{"compound": "solid Sc(iPr-guan)3", "system": "crystalline molecular solid, P1̄ symmetry, primitive-cell Z = 2", "method": "rev-vdW-DF2", "calculated density [g/cm³]": 1.112, "lowest optical phonon frequency at Γ [cm-1]": 30}
{"compound": "cubic Mo", "space_group": "No. 229", "system": "silicon atoms randomly occupying molybdenum lattice sites, defect-to-lattice-site ratio 6.0:100", "method": "DFT (PBEsol)", "crystal density [g/cm³]": 10.2, "volumetric strain with respect to the ideal crystal with an equal number of sites (error bar of at least 0.5 percentage points) [%]": -1.2}
{"compound": "amorphous phase of TiAl", "system": "melted and then quenched", "method": "DFT (PBEsol)", "remark": "a learned potential made the glass", "volumetric mass density [g/cm³]": 3.79, "volume change from the P4/mmm crystal with as many atoms (uncertain by 0.5 points or more) [%]": 4}
{"compound": "Ti-doped m-HfO₂ (P21/c), 6.25 cat% Ti", "system": "0% biaxial strain relative to the polar phase's (111) plane, lowest-energy orientation for this phase, one Hf₃₀Ti₂O₆₄ SQS cell", "method": "r2SCAN+rVV10", "remark": "the monoclinic phase is strongly distorted", "crystal density [g/cm³]": 9.702, "effective IR-active phonon frequency [cm-1]": 278}